First-principles data

ScMnCdHoO6 (Pm) by r²SCAN+U (remark: 4f moments left out; the magnetic order is undecided) -> magnetic moment 0.00 μ_B/atom
potassium cyanide (Pmmn) by r²SCAN -> magnetic moment 0.00 μ_B/atom